Calculated properties

With r2SCAN, we obtain for AuCaLaZn [F-43m] a formation energy per atom of -0.59 eV/atom.
Calculations on an atomically thin sheet of O$_6$Pt$_2$Sn [C2/m] (1 layer) with rVV10 yield a formation energy per atom of -0.86 eV/atom.
With mBEEF, we obtain for As$_2$FeP$_2$Ru$_3$Y$_2$ [C2] (remark: doubtful: it includes the strain energy of another functional's geometry) a formation energy per atom of -0.90 eV/atom.
Calculations on La$_5$S$_4$Tl [I4/m] with PET-MAD-S 1.6 (machine-learned potential) yield a formation energy per atom of -2.03 eV/atom.
Calculations on Ge$_3$Ni$_5$Pd [Amm2] with optB86b-vdW (remark: doubtful: it includes the strain energy of another functional's geometry) yield a formation energy per atom of -0.31 eV/atom.
With MS-B86bl, we obtain for As$_4$HfSc$_7$ [I-42m] a formation energy per atom of -0.96 eV/atom.
With PET-OMat-S (machine-learned potential), we obtain for ordered Cs$_{0.2}$Rb$_{0.8}$I [R-3m] a formation energy per atom of -1.62 eV/atom.
With HSE06, we obtain for Co$_2$Mg$_4$NiRhSb$_4$ [I222] (remark: doubtful: it includes the strain energy of another functional's geometry) a formation energy per atom of -0.47 eV/atom.
Calculations on CoPtSn$_8$ [C222] with BLYP (remark: doubtful: it includes the strain energy of another functional's geometry) yield a formation energy per atom of 0.08 eV/atom.
With LDA, we obtain for ordered Ga$_{0.4}$Al$_{0.6}$P [Cm] a formation energy per atom of -0.52 eV/atom.
Calculations on LaSbO$_4$ (lanthanum orthoantimonate) [C2/c] with TM (remark: doubtful: it includes the strain energy of another functional's geometry) yield a formation energy per atom of -2.51 eV/atom.
Calculations on ordered GaP$_{0.4}$Sb$_{0.6}$ [R3m] with r2SCAN yield a formation energy per atom of -0.26 eV/atom.